Computed values

tetragonal LaSbS(112) (space group No. 139) was studied in r2SCAN+rVV10, where its E_surf equals 0.7 J/m2. Within r2SCAN, the (001) surface of silicon after addition of 1 Ge and 3 O and removal of 1 Si (geometry 127378) is found to have an energy change from the start of -5.09 eV. Within r2SCAN, orthorhombic bismuth phosphate (space group No. 60) is found to have a r2SCAN high-frequency relative permittivity of 4.41. Within HSE06, cubic copper thiophosphate (space group No. 215) is found to have a calculated direct band gap of 1.32 eV. SmIrSi (space group Pnma) was studied in r2SCAN, where its mass per unit volume equals 11.12 g/cm^3 and its density of states at the Fermi energy equals 0.32 per eV per atom. orthorhombic CsNaPd₄P₄ (space group No. 38) was studied in r2SCAN, where its formation enthalpy equals -0.5 eV/atom. trigonal Al₃SiCN₃ (space group No. 156) was studied in r2SCAN, where its mass per unit volume equals 3.26 g/cm^3 and its E_coh per atom equals 5.96 eV/atom. MoS2, doped with 10^15.3 cm⁻³ Nb, grown at 675 °C with anion share 0.6 and 10^−0.5 bar of hydrogen, annealed at 650 °C was studied in VASP (PBEsol with hybrid band edges) (remark: hydrogen from H2 or its compound with the anion, whichever gives it the lower chemical potential), where its log₁₀ of the hole density in cm⁻³ equals 15.20, its thermal ionisation energy of the acceptor equals 0.177 eV, its common logarithm of the solubility per cubic centimeter equals 20.21 and its supersaturation Δμ equals -1.43 eV. Within r2SCAN, hexagonal PrPtP (space group No. 187) is found to have a mass per unit volume of 9.80 g/cm^3, an E_compound − E_competing phases of -97 meV/atom and a density of states at the Fermi energy of 0.50 per eV per atom. Within HSE06, tetragonal Li₂PbZnO₄ (space group No. 82) is found to have a calculated bandgap of 2.4 eV. Within BEEF-vdW, cubic Mg₃ZnTe₄ (space group No. 215) is found to have a mass per unit volume of 3.76 g/cm^3. Within r2SCAN+rVV10, hexagonal Ba₃ScTe₅(101̄0) (space group No. 193) is found to have a vacuum work function of 2.5 eV.